DFT results

SiO2(101) (α-cristobalite, 4.9 single silanols/nm²), band of the Si-O stretch of OH bonded to Si (mixed with the motion of the slab's own bonds; the lower in wavenumber of 2 such; 2 modes per cell) at the reacting site after the step O-H* + SiMe3(NC4H8) → O-SiMe2(NC4H8)* + CH4, 1.6 nm² cell by r²SCAN+rVV10 (remark: the product may have lower forms) → mean length of the stretching bonds 1.629 Å, Cartesian force constant between the bond's two atoms (along the bond) 26.2 eV/Å², share of the named motion in the band 65 %